First-principles data

The reaction C6H9* + H2 → hexyne + H* at a full inhibitor layer of 3-hexyne (bound by hexyne → C6H9* + ½ H2; 3.0 per nm²) on bare platinum(111) (cell footprint 1.67 nm², gas pressure set to 10 Pa) was studied in transition-state theory on optB88-vdW//r2SCAN+rVV10 (remark: r2SCAN+rVV10 missed its lab check on layers' densities and losses; the loss may only thin the layer), where its log10 of the net rate per site in s⁻¹, ignoring competing reactions (150 °C) equals -6.5, its log10 of the net rate per site in s⁻¹, ignoring competing reactions (250 °C) equals -4.7, its log10 of the net rate per site in s⁻¹, ignoring competing reactions (350 °C) equals -3.4 and its log10 of the net rate per site in s⁻¹, ignoring competing reactions (450 °C) equals -2.5.
Within transition-state theory on rev-vdW-DF2//r2SCAN+rVV10, the reaction Mo(PhEt)(PhEt·H)* + H2 → Mo(PhEt·H)(H2)* + PhEt (with the co-reactant's H-H bond parted) on a-SiO2 (4.1 OH/nm²) bearing O-Mo(PhEt)(PhEt·H)* formed by O-H* + Mo(PhEt)2 → O-Mo(PhEt)(PhEt·H)* (cell footprint 1.45 nm², gas pressure set to 10 Pa) (remark: not checked against measurements; a lower path may exist; one patch of a glass that a learned potential made; the precursor's own reaction is doubtful; the slab has a lower form) is found to have a log10 of the rate constant of the reaction from the adsorbed state in s⁻¹ (250 °C) of 1.2.
Tricarbonyl(trimethylenemethane)ruthenium adsorbed on hydrogen-terminated 4H-SiC(0001) surface with one H bonded to each topmost Si (0.98 nm² periodic slab model) was studied in optB88-vdW//r2SCAN+rVV10 (remark: not checked against measurements; on the hexagonally stacked one of this polytype's two terraces), where its molecular adsorption energy (negative if bound) equals -0.46 eV.
The reaction Hf(MeCp)2Me(OMe) → C14H19HfO* + H* (by C-H scission; Hf(MeCp)2Me(OMe) = methoxo(methyl)bis(methylcyclopentadienyl)hafnium) at a full inhibitor layer of aniline (bound by aniline → C6H6N* + ½ H2; 2.7 per nm²) on bare tungsten(110) (cell footprint 1.48 nm², gas pressure set to 10 Pa) was studied in transition-state theory on rev-vdW-DF2//r2SCAN+rVV10 (remark: not checked against measurements; with estimated vibrations), where its Arrhenius activation energy of the reaction from the adsorbed state (250 °C) equals 0.74 eV, its log10 of the rate constant of the reaction from the adsorbed state in s⁻¹ (250 °C) equals 3.5, its log10 of the reverse rate constant in s⁻¹ (250 °C) equals 4.8 and its log10 of the reaction probability per collision (250 °C) equals -8.1.
The reaction O-H* + hexyne → O-(hexyne·H)* (hexyne = 3-hexyne) on disordered RuO2 layer on Ru(0001), with 3.8 OH per nm² (a model of ruthenium's native oxide) (1.57 nm² cell) was studied in rev-vdW-DF2//r2SCAN+rVV10 (remark: not checked against measurements; a structure isn't fully relaxed; its electronic state is in doubt; one patch of a glass that a learned potential made; other bonds change too), where its reaction energy (from the separated reactants to the adsorbed products) equals -1.51 eV.
Within rev-vdW-DF2//r2SCAN+rVV10, bis(hexafluoroacetylacetonato)copper adsorbed on a full inhibitor layer of aniline (bound by aniline → C6H6N* + ½ H2; 1.9 per nm²), less one molecule per cell, on bare Ru(0001) (1.57 nm² cell) (remark: not checked against measurements) is found to have a molecular adsorption energy (negative if bound) of -3.22 eV.
Within r2SCAN+rVV10, H2O adsorbed on a full inhibitor layer of trimethoxy(propyl)silane (bound by Si(nPr)(OMe)3 → SiC5H13O2* + CH3O*; 1.7 per nm²) on clean TiN(100) surface (1.78 nm² periodic slab model) is found to have a shortest distance from the molecule's O to the surface's Ti of 2.23 Å, a shortest distance from the molecule's H to the surface's O of 1.45 Å, an elongation of the molecule's most stretched O-H bond on adsorption of 9 % and a net Bader charge of the adsorbed molecule of -0.04 e.
Within transition-state theory on r2SCAN+rVV10, the reaction O-H* + ZrCl4 → O-ZrCl3* + HCl at a full inhibitor layer of aniline (bound by aniline + OH* → C6H6N* + H2O; 4.2 per nm²) on amorphous HfO2 with 6.7×10¹⁴ OH/cm² (cell footprint 1.19 nm², gas pressure set to 10 Pa) (remark: not checked against measurements; one patch of a glass that a learned potential made; with estimated vibrations) is found to have a log10 of the net rate per site in s⁻¹, ignoring competing reactions (150 °C) of -7.9, a log10 of the net rate per site in s⁻¹, ignoring competing reactions (250 °C) of -6.8 and a log10 of the net rate per site in s⁻¹, ignoring competing reactions (350 °C) of -6.0.
The reaction Si-H* + MoCl5 → Si-MoCl4* + HCl on H-terminated Si(110) (one H per top-layer Si atom) (cell footprint 1.25 nm², gas pressure set to 10 Pa) was studied in transition-state theory on HSE06-D3(BJ)//r2SCAN+rVV10 (remark: r2SCAN+rVV10 missed its lab check on sticking probabilities; a spin crossing wasn't calculated; its electronic state is in doubt), where its Arrhenius activation energy of the reaction from the adsorbed state (250 °C) equals 0.64 eV, its log10 of the rate constant of the reaction from the adsorbed state in s⁻¹ (250 °C) equals 8.9 and its log10 of the reaction probability per collision (250 °C) equals -4.5.
The reaction Mo(cht)(CO)2* + H2 → Mo(cht)(CO)2(H2) (which leaves the surface) on β-Si3N4(0001) with 6.0 OH and 6.0 NH per nm², carrying the product of Mo(cht)(CO)3 → Mo(cht)(CO)2* + CO (1.50 nm² periodic slab model) was studied in ωB97M-V//r2SCAN+rVV10 (remark: not checked against measurements; the precursor's own reaction is doubtful; the slab has a lower form), where its activation barrier (from the adsorbed state) equals 0.64 eV, its transition-state energy (relative to the separated reactants) equals 0.55 eV, its reaction energy (from the separated reactants to the adsorbed products) equals -0.04 eV, its reaction energy (from the separated reactants to the separated products) equals 0.71 eV and its desorption energy of the gaseous product equals 0.75 eV.
Within optB88-vdW//r2SCAN+rVV10, the reaction AlHMe2 → AlMe2* + H* (AlHMe2 = hydridodimethylaluminium) at a full inhibitor layer of butanethiol (bound by BuSH → C4H9S* + ½ H2; 6.1 per nm²), less one molecule per cell, on bare Cu(111) (1.48 nm² cell) (remark: not checked against measurements) is found to have a transition-state energy (relative to the separated reactants) of -1.14 eV, an activation barrier (from the adsorbed state) of 0.27 eV and a reaction energy (from the separated reactants to the adsorbed products) of -1.41 eV.
Within transition-state theory on optB88-vdW//r2SCAN+rVV10, tetraisopropoxohafnium adsorbed on bare Co(0001) (1.47 nm² cell, gas at 10 Pa) (remark: not checked against measurements) is found to have a log10 of the equilibrium fractional coverage by the intact molecule, ignoring reactions (250 °C) of 0.0.
Within transition-state theory on optB88-vdW//r2SCAN+rVV10 (no better than guessing on published processes), the initial uptake of dicarbonyl(cyclopentadienyl)cobalt with no inhibitor on TiN(111) bearing a full monolayer of O on the next N sites, one third of them capped with H, vs. amorphous SiO2 at 4.1 OH/nm² (precursor partial pressure 10 Pa) (remark: r2SCAN+rVV10 missed its lab check on sticking probabilities; first steps on ideal surfaces, not a film's selectivity; one patch of a glass that a learned potential made; the slab has a lower form; this approach missed its lab check on selectivity; uptake on SiO2 may be too low; uptake on oxidised TiN is rough) is found to have a log10 of the uptake rate on oxidised TiN over that on SiO2 (150 °C) of 6.1, a log10 of the uptake rate on oxidised TiN over that on SiO2 (250 °C) of 6.1 and a log10 of the uptake rate on oxidised TiN over that on SiO2 (350 °C) of 5.9.
Within r2SCAN+rVV10, the reaction MoOCl4* + H2 → MoHCl4(OH)* on amorphous MoO3 with 4.1 OH per nm² (a model of molybdenum's native oxide), carrying the product of O-H* + MoCl5 → O-MoCl4* + HCl (with that O pulled off the surface) (1.46 nm² periodic slab model) (remark: not checked against measurements; one patch of a glass that a learned potential made; the precursor's own reaction is doubtful) is found to have a reaction energy (from the separated reactants to the adsorbed products) of 0.82 eV.
The reaction Hf(NMe2)4 → C8H23HfN4* + H* (by C-H scission; Hf(NMe2)4 = tetrakis(dimethylamido)hafnium) at a full inhibitor layer of butanethiol (bound by BuSH → C4H9S* + H*; 3.6 per nm²), less one molecule per cell, on adsorbate-free (111) surface of CoSi2 whose outermost trilayer is Si-Co-Si (cell footprint 1.10 nm², gas pressure set to 10 Pa) was studied in transition-state theory on r2SCAN+rVV10 (remark: not checked against measurements; assumes that the H is carried off; other bonds change too; with estimated vibrations), where its log10 of the net rate per site in s⁻¹, ignoring competing reactions (150 °C) equals -10.2, its log10 of the net rate per site in s⁻¹, ignoring competing reactions (250 °C) equals -9.9 and its log10 of the net rate per site in s⁻¹, ignoring competing reactions (350 °C) equals -9.7.
Within transition-state theory on optB88-vdW//r2SCAN+rVV10, the reaction O-H* + AsH3 → O-AsH2* + H2 (with that O pulled off the surface in the product's settled form, so that the unit has no bond to the surface) on amorphous Al2O3 with 7.2×10¹⁴ OH/cm² (cell footprint 1.11 nm², gas pressure set to 10 Pa) (remark: r2SCAN+rVV10 missed its lab check on sticking probabilities; a lower path may exist; a product has no bond to the surface, and might desorb; includes a surface proton's move; one patch of a glass that a learned potential made; the slab has a lower form) is found to have a log10 of the net rate per site in s⁻¹, ignoring competing reactions (150 °C) of -15.5, a log10 of the net rate per site in s⁻¹, ignoring competing reactions (250 °C) of -12.5, a log10 of the net rate per site in s⁻¹, ignoring competing reactions (350 °C) of -10.5 and a log10 of the net rate per site in s⁻¹, ignoring competing reactions (450 °C) of -8.9.